Calculated properties

Within ωB97M-V/SMD//B3LYP-D4, the first transition state in the aqueous cleavage of the Si-O bond of Si(CH3)2-O in the ring Si(CH3)2O(SiH2O) (a cluster model of a low-k organosilicate) by HF2⁻ (3 further explicit waters, etchant at 1 mol/L, associative path; at this point: Si-F forms and H transfer) is found to have a Si(central)–O(leaving) Wiberg index of 0.66, an IAO net charge q(Si) of the central atom of 1.68 e, an IAO charge q(O) of the leaving atom of -1.00 e and a Si-F Wiberg bond order (forming bond) of 0.10.

the intermediate in the aqueous cleavage of the Si-O bond of Si(OH)3-OGa(OH)2(H2O) (a cluster model of a silicate of Ga) by H3PO4 (3 further explicit waters, etchant at 1 mol/L, associative path; at this point: adduct) was studied in ωB97M-V/SMD//B3LYP-D4, where its Si(central)–O(leaving) Wiberg index equals 0.43.